DFT results

ordered inverse spinel O4SnZn2 [#91], bismuth substituting for zinc (Bi_{Zn}), at the 4c position, 4 × O at ⟨d⟩ = 1.99 Å by HSE06 -> nearest-neighbour distance dNN of Bi (neighbour: O), charge +3 1.98 angstrom, bismuth displacement from the lattice site in the +3 charge state 0.01 angstrom, nearest-neighbour distance dNN of Bi (neighbour: O), charge +2 2.08 angstrom, bismuth displacement from the lattice site in the +2 charge state 0.02 angstrom, nearest-neighbour distance dNN of Bi (neighbour: O), charge +1 2.15 angstrom, bismuth displacement from the lattice site in the +1 charge state 0.01 angstrom
A-La2O3, bismuth substituting for lanthanum (Bi_{La}) by HSE06 (remark: this charge state isn't settled) -> nearest-neighbour distance dNN of Bi (neighbour: O), charge -4 2.41 angstrom, bismuth displacement from the lattice site in the -4 charge state 0.81 angstrom
β-Ga2O3 [#12], bismuth substituting for gallium (Bi_{Ga}), at the 4i position with 6 O nearest neighbours at 2.00 Å on average by r2SCAN -> nearest-neighbour distance dNN of Bi (neighbour: O), charge +2 2.07 angstrom, bismuth displacement from the lattice site in the +2 charge state 0.04 angstrom, nearest-neighbour distance dNN of Bi (neighbour: O), charge +1 2.16 angstrom, bismuth displacement from the lattice site in the +1 charge state 0.13 angstrom, nearest-neighbour distance dNN of Bi (neighbour: O), charge 0 2.23 angstrom, bismuth displacement from the lattice site in the 0 charge state 0.19 angstrom
c-In2O3, bismuth substituting for indium (Bi_{In}), 24d site, 6-fold O coordination, mean distance 2.19 Å by HSE06 -> nearest-neighbour distance dNN of Bi (neighbour: O), charge +2 2.06 angstrom, bismuth displacement from the lattice site in the +2 charge state 0.01 angstrom, nearest-neighbour distance dNN of Bi (neighbour: O), charge +1 2.16 angstrom, bismuth displacement from the lattice site in the +1 charge state 0.01 angstrom, nearest-neighbour distance dNN of Bi (neighbour: O), charge 0 2.25 angstrom, bismuth displacement from the lattice site in the 0 charge state 0.03 angstrom
B-O5Ta2, bismuth substituting for tantalum (Bi_{Ta}) by HSE06 -> nearest-neighbour distance dNN of Bi (neighbour: O), charge -2 2.11 angstrom, bismuth displacement from the lattice site in the -2 charge state 0.14 angstrom
alpha-OSn, bismuth substituting for tin (Bi_{Sn}) by DD-RSH-CAM -> nearest-neighbour distance dNN of Bi (neighbour: O), charge +1 2.19 angstrom, bismuth displacement from the lattice site in the +1 charge state 0.01 angstrom
orthorhombic HfO2 [#29], bismuth substituting for hafnium (Bi_{Hf}) by DD-RSH-CAM -> nearest-neighbour distance dNN of Bi (neighbour: O), charge +1 2.03 angstrom, bismuth displacement from the lattice site in the +1 charge state 0.04 angstrom, nearest-neighbour distance dNN of Bi (neighbour: O), charge -1 2.17 angstrom, bismuth displacement from the lattice site in the -1 charge state 0.10 angstrom
m-O2Zr, bismuth substituting for zirconium (Bi_{Zr}) by r2SCAN -> nearest-neighbour distance dNN of Bi (neighbour: O), charge +1 2.08 angstrom, bismuth displacement from the lattice site in the +1 charge state 0.04 angstrom